Calculated properties

According to r2SCAN, an In atom (bonded to 5 O and 1 H; to 6 O without the defect; 2.09 Å from the defect) at an O vacancy holding one H (charge +1; as H on metal; the missing O was bonded to 3 In and 1 Zn; nearest metals Zn at 1.8 Å, In at 2.2 Å, In at 2.3 Å, In at 2.5 Å and Zn at 3.0 Å) in amorphous InGaZnO4 (remark: such values missed their lab check, which had only other elements; a learned potential made the glass) has a quadrupole coupling C_Q of ¹¹⁵In of -224 MHz and a field-gradient asymmetry η of 0.75.